- Ba<sub>9</sub>Ga<sub>4</sub> [I4/m, tetragonal]: MACE-MPA-0 (machine-learned potential) (remark: without LO-TO splitting) highest zone-center phonon 93 cm⁻¹
- Zr<sub>2</sub>Ti<sub>2</sub>CuAg [P4mm, tetragonal]: GGA-PBEsol bulk modulus 120 GPa
- Ir<sub>3</sub>RhIn<sub>4</sub> [I4/mmm, tetragonal], neutral vacant Ir site (VIr) (14-fold site), 32-atom host supercell, chemical potentials taken from the elemental phases: MS-PBEl (remark: doubtful: it includes the strain energy of another functional's geometry) formation energy -0.44 eV
- WCr<sub>3</sub> (1 1 0) surface [Fm-3m, cubic], film 10.3 angstroms in thickness: WC+SOC work function 4.85 eV
- zincblende InSb, Pt substituting for In (PtIn), site fraction 1/16: DFT-LDA (remark: doubtful: it includes the strain energy of another functional's geometry) substitution energy 0.54 eV
- Au<sub>3</sub>Cu [Pm-3m, cubic], Ge substituting for Au (GeAu), site fraction 1/24: r²SCAN density of states within about 0.4 eV of the Fermi level 0.300 states/eV per atom
- Bi<sub>3</sub>InSb<sub>2</sub>Te<sub>9</sub>, neutral vacant Te site (VTe) (site 7 of 9) in a sheet, 30-atom host supercell, chemical potentials taken from the elemental phases: r²SCAN formation energy 1.44 eV
- Ca4RhPd3 [P4/mmm], neutral Pd-on-Rh antisite, 32-atom cell, from the pure elements: HSE (remark: doubtful: it includes the strain energy of another functional's geometry) formation energy -0.68 eV
- BaCuGa<sub>3</sub> (1 0 0) surface [I4mm, tetragonal], film 6.6 angstroms in thickness: GGA-PBEsol calculated band gap 0.00 eV
- ZnGaAsS (11-20) surface [R3m, rhombohedral], film 17.6 angstroms in thickness: sX-LDA electron affinity 3.89 eV
- InAl<sub>5</sub>P<sub>4</sub>As<sub>2</sub> [Pm, monoclinic], neutral vacant P site (VP) (site 2 of 4), 24-atom host supercell, chemical potentials taken from the elemental phases: PET-MAD-S 1.6 (machine-learned potential) formation energy 4.33 eV
- TlHCl<sub>2</sub> [P2<sub>1</sub>/m, monoclinic], two-dimensional crystal, 1-layer: r2SCAN+rVV10 cleavage energy 0.14 J/m²